With r2SCAN+rVV10, we obtain for a single adatom of Co on Ta(110) with one quarter of its top-layer sites taken by Pd (remark: functionals disagree on its spin; the added element's arrangement is assumed) a shortest adatom–Ta bond length at the saddle point of the hop with the lowest activation energy of 2.41 Å, an adatom height at the transition state of the easiest hop, relative to the clean surface's outermost atom of 1.76 Å, a Bader charge at the saddle point of the lowest-barrier hop of -0.17 e and an absolute Hirshfeld spin moment of the adatom at the saddle point of the easiest hop of 2.05 Bohr magnetons.

With rev-vdW-DF2, we obtain for a lone Os atom on otherwise adsorbate-free θ-TaN(0001) with Ta as the outermost layer a shortest adatom–Ta bond length at the saddle point of the hop with the lowest activation energy of 2.41 Å, an adatom height at the transition state of the easiest hop, relative to the clean surface's outermost atom of 1.84 Å, a Bader charge at the saddle point of the lowest-barrier hop of -1.04 e and an absolute Hirshfeld spin moment of the adatom at the saddle point of the easiest hop of 0.00 Bohr magnetons.